DFT results

| formula | symmetry | system | theory | remark | result |
|---|---|---|---|---|---|
| hexagonal SiC | P6₃mc | interstitial He atom at a (6,2) stacking fault (double Shockley type) on the (0001) plane, 4H polytype, Zhdanov notation read towards the Si face, charge state 0 | r²SCAN (VASP) | - | Bader charge of He at the lowest-energy site near the middle of the fault -0.1 e; shortest He–Si distance at the lowest-energy site near the fault centre 1.943 Å |
| an extra W atom in amorphous Ni50Zr50 | - | relaxed from the largest voids, mean over sites | r2SCAN meta-GGA | a learned potential made the glass | Bader charge of W at the saddle point of the lowest-barrier hop -0.77 e; volume assigned to tungsten by Bader partitioning at the transition state of the lowest-activation-energy hop 22.1 Å^3; magnetic moment of W at the saddle point of the jump with the lowest migration barrier 0 μ_B; d_min(W–X), X = any atom, at the lowest-energy-barrier saddle point 2.41 Å |